Calculated properties

CuAg6Au5 in Immm
functional: r²SCAN
spectral reflectance R(λ) at 450 nm: 43 %
spectral reflectance R(λ) at 550 nm: 80 %
spectral reflectance R(λ) at 633 nm: 93 %
spectral reflectance R(λ) at 650 nm: 93 %

NH4Ti(C2O4)2·2H2O in P6_422
functional: r2SCAN+U+rVV10
VB1–VB2 splitting in the spin channel of the VBM: 0.00 eV

ZnNiP2O7 in P-1
functional: r2SCAN+U
C45: 0.0 GPa
C46: 5.9 GPa
C56: -1.6 GPa

Sr3NbV2O9 in P2
functional: r2SCAN+U
niobium 4d occupation number per atom: 2.6
occupied Nb 4d band center relative to the valence band maximum: -5.54 eV
vanadium 3d occupation number per atom: 3.1
occupied V 3d band center relative to the valence band maximum: -3.31 eV
oxygen 2p occupation number per atom: 5.1
occupied O 2p band center relative to the valence band maximum: -4.07 eV

Bi3IrS6 in P2_1/m
functional: r2SCAN+rVV10
in-plane electron effective mass: 0.75 m₀
m_e* (DOS): 2.2 m₀
effective density of states in the conduction band at 300 K: 8e+19 cm⁻³
ΔE to next CB: 0.06 eV
m_h*: 1.1 m₀
hole effective mass parallel to the layers: 1.0 m₀

Na2IrAgH6 in P-3m1
functional: r²SCAN
splitting of the top two valence bands: 0.00 eV

BaHfSi3O9 in P-6c2
functional: r²SCAN
effective mass of electrons in the (001) plane: 0.85 m₀
effective electron mass in the c direction: 0.47 m₀

PtAuZn2 in Cmmm
functional: r²SCAN
volume per atom: 14.8 A^3/atom

CaIrInGa in Cmc2_1
functional: r²SCAN
theoretical band gap: 0.00 eV

Mn3FeO8 in R-3m
functional: r2SCAN+U+rVV10
m_h (∥ ab): 1.8 m₀
m_h* along c: 47 m₀

CuTi4N3 in P6_3/mmc
functional: r²SCAN
ε″ (interband, 3 eV): 8.1
ε″ (interband, 5 eV): 8.3

FrInBi2 in C2/c
functional: r2SCAN+rVV10
V_zz(Bi): 48.4 ×10²¹ V/m²
quadrupole asymmetry parameter for bismuth: 0.52
unsigned quadrupole coupling constant (QCC) of Bi: 494 MHz
highest ν_NQR(Bi): 80.6 MHz

CsTlNbCl6 in C2/c
functional: r2SCAN+rVV10 shifted to the HSE06 gap
static refractive index n(0): 1.87
electronic part of the relative permittivity (ε_el): 3.48
real part of the complex refractive index at 589 nm: 1.84
optical anisotropy Δn in the long-wavelength limit: 0.112
birefringence at 589 nm: 0.058
direct absorption edge (α = 1 μm⁻¹): 1.66 eV

BaMgGaAl2 in Imm2
functional: r²SCAN
C11: 85.8 GPa
C12: 27.3 GPa
C13: 28.7 GPa
C22: 93.5 GPa
C23: 32.0 GPa
C33: 85.3 GPa

IrAl5 in I4/mcm
functional: r²SCAN
mean atoms-in-molecules (AIM) basin volume for Ir: 41.2 Å^3
mean atoms-in-molecules (AIM) basin volume for Al: 11.7 Å^3

NaCaP3O9 in P-1
functional: r²SCAN
splitting of the top two valence bands: 0.01 eV

CaAu2Ga3 in C2/m
functional: r²SCAN
V_zz(Ca): 1.45 ×10²¹ V/m²
quadrupole asymmetry parameter for calcium: 0.47
unsigned quadrupole coupling constant (QCC) of Ca: 1.43 MHz
highest ν_NQR(Ca): 0.300 MHz

Ca2CeThN4 in P2/m
functional: r²SCAN
r²SCAN energy gap without spin-orbit interaction: 1.38 eV

Fe3Ga2 in R-3m
functional: r2SCAN + SOC
spin part of the magnetisation: 1.12 T

SrNi2TeO6 in R3
functional: r2SCAN+U
effective mass of electrons in the (001) plane: 0.42 m₀
effective electron mass in the c direction: 0.34 m₀

Ti5MnIr4 in P4/mmm
functional: r²SCAN
small-sphere absorption in water over the 400–700 nm range: 8.7 μm²/μm³
small-sphere absorption in water over the 700–1350 nm range: 4.0 μm²/μm³

Co2IO6 in P2/m
functional: r2SCAN+U shifted to the HSE06 gap
theoretical absorption edge offset above E_g: 0.02 eV
direct absorption edge (α = 10 μm⁻¹): 1.85 eV
direct absorption coefficient at 589 nm: 12 per μm
ideal solar conversion efficiency of a 0.5 micron thick PV cell without phonon-assisted absorption: 26.7 %

CeIrSi3 in I4mm
functional: r²SCAN
average Bader charge of Ce: 1.56 e
average Bader charge of Ir: -2.34 e
average Bader charge of Si: 0.26 e

calcium neptunate in C2/m
functional: r²SCAN
energy above the ground-state hull: 21 meV per atom
cohesive energy (E_coh): 6.20 eV per atom
calculated density: 7.42 g cm⁻³
ΔE_f with SOC: -3.270 eV per atom

ScCoSi3 in Cmmm
functional: r²SCAN
C11: 250 GPa
C12: 94.8 GPa
C13: 72.0 GPa
C22: 327 GPa
C23: 68.8 GPa
C33: 220 GPa

Fr3NpCl6 in C2/m
functional: r2SCAN+rVV10
ΔH_f: -2.36 eV per atom

YAgSn3 in Pbcm
functional: r²SCAN
tin 5p occupation number per atom: 2.7
DOS-weighted average of E − E_F over occupied Sn 5p states: -2.65 eV

SrGaMoO5 in C2/c
functional: r2SCAN+U shifted to the HSE06 gap
theoretical absorption edge offset above E_g: 0.17 eV
direct absorption edge (α = 10 μm⁻¹): 1.72 eV
ideal solar conversion efficiency of a 0.5 micron thick PV cell without phonon-assisted absorption: 24.1 %

Cu12Mo3O16(SO4)5 in Pm
functional: r2SCAN+U
volume per atom: 12.0 A^3/atom

LaRhCuSi2 in I-4m2
functional: r²SCAN
ε″ (interband, 0.5 eV): 64
ε″ (interband, 0.75 eV): 46
ε″ (interband, 1 eV): 26
ε″ (interband, 1.25 eV): 16
ε″ (interband, 1.5 eV): 13
ε″ (interband, 2 eV): 9.0

Gd3ScO6 in R-3
functional: r²SCAN
electron band mass: 0.92 m₀

Ca2MnN3 in P-1
functional: r²SCAN
shear modulus G: 54.3 GPa
E-modulus: 139 GPa
Poisson coefficient: 0.28
calculated density: 3.66 g cm⁻³
incompressibility K: 103 GPa
universal anisotropy factor A_U: 0.77